First-principles data

Q: What does r²SCAN+rVV10 give for an O atom (in CHO2; bonded to C, and to Y of the surface) of reacted HCOOH (split into CHO2 (on Y) and H (on O)) on bixbyite Y$_{2}$O$_{3}$(111) fluorinated to 3.1 bridge-bonded F atoms nm⁻² (coverage = 0.52/nm2) (remark: other products may be lower)?
A: The d_O-C is 1.24 Å, the r(O_ads–Y_surf) is 2.36 Å and the vertical distance above the highest heavy atom of the adsorbate-free surface is 0.9 Å.

Task: estimate the rev-vdW-DF2 result for Nb3 supported on trimethylsilylated α-cristobalite SiO$_{2}$(101) with OSiMe3 and OH surface densities of 2.4 and 2.4 nm⁻², respectively (putative global minimum, unreacted with the surface) (remark: the same calculation in r2SCAN+rVV10 missed its lab check; may include a change of the surface itself; an atom lies within the surface; rests on an intact structure that is metastable against reacting with the surface).
Answer: ΔE per atom relative to bulk metal 3.60 eV

Task: estimate the r²SCAN on r²SCAN+rVV10 geometries result for a substrate-free Hf$_{0.5}$Zr$_{0.5}$O$_{2}$ film 6 cation layers thick, cut parallel to the (001) plane of the monoclinic P21/c crystal (Hf–Zr plane-alternated film, 2×1 periodicity, bare, 1 Ca_Hf and 1 V_O per cell of area 53 Å², dopants in the second cation layer on the lower-vacuum-level side of the undoped film) (remark: not checked against measurements).
Answer: Ca solution energy with rock-salt CaO as the Ca source and monoclinic HfO$_{2}$ as the sink 0.635 eV per Ca and doping-induced change in the vacuum-level step (face with the higher undoped vacuum level minus face with the lower) -0.54 eV

Q: What does G0W0@ωB97X-D3(BJ)//ωB97X-D3(BJ) give for gaseous BCl3(OH2) (name: aquatrichloroboron) (remark: not checked against measurements)?
A: The binding energy of occupied level 10 counted down from the HOMO, degenerate levels counted once is 22.0 eV, the binding energy of occupied level 11 counted down from the HOMO, degenerate levels counted once is 24.9 eV, the binding energy of occupied level 12 counted down from the HOMO, degenerate levels counted once is 26.1 eV and the binding energy of occupied level 13 counted down from the HOMO, degenerate levels counted once is 35.8 eV.

Q: What does harmonic transition-state theory on rev-vdW-DF2 give for the bond scission of adsorbed CCOH that gives CCO* and H* on iridium (100) (remark: this method missed its lab check on barriers)?
A: The base-10 logarithm of the forward reaction rate constant in s⁻¹ at 200 °C is 3.6, the base-10 logarithm of the forward reaction rate constant in s⁻¹ at 300 °C is 5.3, the base-10 logarithm of the forward reaction rate constant in s⁻¹ at 400 °C is 6.5 and the log10 of the backward rate constant in site⁻¹ s⁻¹ at 300 °C and unit coverages is -0.4.

Q: What does r²SCAN+rVV10 give for the etch step PF3(g) → F (on 2 Ga) + PF2 (on 1 Ga and 1 O), with the surface's Ga-O parted (PF3 breaking its P-F bond) on clean (010) face of beta-Ga$_{2}$O$_{3}$ (cell area 1.37 nm²) (remark: the surface is metastable, as it has a lower form)?
A: The ΔZPE_rxn (separated reactants → product) is 0.07 eV.

Q: What does ωB97M-V//ωB97X-D3(BJ) give for the gas-phase dissociation Ge(NH2)(dmamp)⁻ (rearranged) → Ge(dmamp) + NH2⁻ (dmamp: 1-dimethylamino-2-methyl-2-propoxo) (remark: not checked against measurements; the ion is at best metastable; a dipole-bound anion wouldn't show in this basis)?
A: The ΔE$_{diss}$(0 K) is 2.50 eV.

Task: estimate the DFT-r2SCAN result for Ir in an interstitial position in corundum (Al$_{2}$O$_{3}$) (q = +3) (remark: such values missed their lab check; metastable, as the same atoms form a lower defect).
Answer: initial-state O 1s BE shift vs. the perfect crystal (avg. of 3 atoms, 1.7 Å from defect center) 2.45 eV, initial-state O 1s BE shift vs. the perfect crystal (avg. of 3 atoms, 2.7 Å from defect center) 2.06 eV and initial-state O 1s BE shift vs. the perfect crystal (avg. of 3 atoms, 2.8 Å from defect center) 1.94 eV

Q: What does ωB97X-D3(BJ) give for the gas-phase formation of Re(C$_{2}$H$_{5}$)F$_{5}$ and Al(C$_{2}$H$_{5}$)$_{2}$F from ReF$_{6}$ and Al(C$_{2}$H$_{5}$)$_{3}$ via ligand exchange?
A: The 298 K reaction entropy at 1 bar is 17.2 J/(mol K) and the ZPE correction to ΔH$_{rxn}$ is 6.5 kJ mol⁻¹.

Q: What does rev-vdW-DF2 give for the reaction C2H2* → 2 CH* on Al-terminated θ-CuAl2(001) precovered with 5.5 N per nm² (supercell area of 1.46 nm²) (remark: not checked against measurements; the surface itself rearranges; the layer rearranges into a higher form than its reference, and a lower one may exist; an adsorbed state may be short-lived)?
A: The ΔE of reaction with adsorbates at infinite separation is -1.21 eV.

Q: What does PBEsol on HSE06 geometries give for the Be-Ge pair (Be$_\text{Si}$–Ge$_\text{Si}$) in 4H-CSi (4H polytype, charge -1, spin 1/2, on the hexagonal site of Si and the hexagonal site of Si, about C1 symmetry, nucleus: C with 1 Be at 1.83 Å, 2 Si at 1.84 Å and 1 Ge at 1.94 Å, 3.11 Å from the atom with the most spin)?
A: The carbon-13 contact hyperfine coupling is 18.4 MHz, the ¹³C anisotropic hyperfine parameter b (A∥ = a + 2b) is 9.35 MHz and the spin density integrated over the atom's Voronoi cell is 0.092 electrons.

Task: estimate the B3LYP-D4/C-PCM result for the first intermediate in the aqueous cleavage of the Si-Ge bond of SiH-Ge at a corner of a ten-atom cage cut from silicon and capped with H, as on a (111) face, with Si elsewhere (a cluster model of SiGe) by HF (3 further explicit waters, etchant at 1 mol/L, associative path; at this point: adduct).
Answer: Si-Ge bond distance (bond to the leaving group) 2.600 Å, Si–F bond distance (new bond) 1.853 Å and angle θ between the newly formed bond and the bond to the leaving group (LG) 176 °

Task: estimate the r²SCAN with HSE06 band edges result for S on O's site in HfO2 (Pca21) (on the 4a site with 3 Hf + 1 O neighbours at a mean 2.21 Å, in the growth that favours it most, with chemical potentials relative to the elements of 0 eV for S and -2.93 eV for O) (remark: an unsure finite-size correction; not checked against measurements).
Answer: E$_{form}$ at the VBM (q = +6) -6.56 eV

Q: What does DFT-r2SCAN give for a regular Si-Si bond with added 2 H near the interface of SiO2 on relaxed Si0.5Ge0.5(001) (d$_{int}$ = 0.7 Å (in Si$_{0.5}$Ge$_{0.5}$, from interface #2)) (remark: one site in one model; one charge is only metastable; the same calculation in HSE06 missed its lab check)?
A: The (+1/0) charge transition level above the VBM of Si$_{0.5}$Ge$_{0.5}$ is -2.58 eV.

Task: estimate the rev-vdW-DF2//r²SCAN+rVV10 result for initially clean Nb(110) after adsorption of 1.1 F atoms per nm² (0.92 nm² supercell) (remark: r2SCAN+rVV10 missed its lab check on level shifts).
Answer: work function 4.67 eV and work function change upon surface modification -0.05 eV

Task: estimate the G0W0@ωB97X-D3(BJ)//ωB97X-D3(BJ) result for gaseous CF3Cl (name: chlorotrifluoromethane).
Answer: binding energy of occupied level 1 counted down from the HOMO, degenerate levels counted once 13.1 eV, binding energy of occupied level 2 counted down from the HOMO, degenerate levels counted once 15.2 eV, binding energy of occupied level 3 counted down from the HOMO, degenerate levels counted once 16.0 eV, binding energy of occupied level 4 counted down from the HOMO, degenerate levels counted once 16.7 eV and binding energy of occupied level 5 counted down from the HOMO, degenerate levels counted once 17.7 eV